Calculated properties

| Formula | Space group | Case | Method | Result |
|---|---|---|---|---|
| KSrRhH6 | F-43m | - | PBEsol+DMFT | largest lasting moment of a d shell in the paramagnet 0.000 μB; largest instantaneous moment of a d shell 1.053 μB |
| Sc2ZnCdSn2 | Amm2 | - | DFT-HSE06 | calculated band gap 0.0 eV |
| Ga3TeSe2 | Cm | biaxially strained by +0.5% in the (001) plane | HSE06+D3(BJ) | calculated smallest direct gap 1.458 eV; energy relative to the unstrained cell 0.314 meV/atom; mean in-plane stress, positive in tension 0.369 GPa |
| SrCaIn2Sn8 | C2/m | - | DFT-r2SCAN | bulk modulus 40 GPa |